First-principles data

orthorhombic Ba3 Hf1 O9 Zr2 [Cmmm], +0.5% biaxial strain in the (001) plane
functional: PET-OMAD-S (machine-learned potential)
energy relative to the unstrained cell: 0.772 meV/atom
mean in-plane stress, positive in tension: 1.694 GPa

tetragonal scandium tantalate [P-4m2]
functional: PBE
energy of formation: -3.10 eV per atom